DFT results

Crystal  Case  Theory  Remark  Fermi contact coupling of 14N at the atom carrying the most spin, charge state 0 [MHz]
V_O + N near the interface of amorphous SiO2 on beta-Ga2O3(-201)  1.0 Å into β-Ga2O3 from interface 1  HSE06  one site in one model; this method missed its lab check  27.1